Simulation summary

compound & symmetry & case & theory & remark & result \\
\hline
Co3CuAl2 & P4mm & -1.5% biaxial strain in the (001) plane & DFT (PBEsol) & without LO-TO splitting & maximum zone-center phonon frequency (no LO-TO splitting) 352 cm^-1 \\
AuCaSrSb & F$\bar{4}$3m & - & GW (G0W0 from HSE06) & - & calculated min. direct gap 0.754 eV \\
SrIr2Ge2 & I4/mmm & - & r2SCAN meta-GGA & - & density 10.77 g/cm^3; mean NN distance 2.626 angstrom; unit cell dimension a 4.200 angstrom; c lattice constant 10.79 angstrom; average nearest-neighbor distance at the 4-coordinate Ir site 2.460 angstrom \\
Al$_2$PN & P4/mmm & - & HISS & - & atomic volume 12.1 Å3/atom \\
SnAuCo & I4/mmm & - & LAK & - & density of states within about 0.2 eV of the Fermi energy 0.595 states/eV per atom \\
Ga2Al4N3As3 & Cm & +1.6% uniaxial strain along [100], other dimensions held & DFT (PBEsol) & - & density of states within about 0.4 eV of the Fermi energy 0.099 states/eV per atom; ΔE vs. the undeformed cell 1.708 meV per atom; uniaxial stress (+ tensile, − compressive) 1.674 GPa \\
GaZnAl$_4$ & P4/mmm & - & DFT-LDA & - & calculated band-gap energy 0.00 eV \\
Pb4Br4ICl3 & Cm & - & rSCAN & doubtful: it includes the strain energy of another functional's geometry & E$_f$ -1.20 eV per atom \\